Calculated properties

orthorhombic Se₄Sn₂Zr [Pbam, No. 55], temperature: 900, bands: hse06, carriers: electrons, doping: 19
functional: perturbation theory (r2SCAN)
high-frequency dielectric constant ε∞ used in the AMSET calculation: 9.9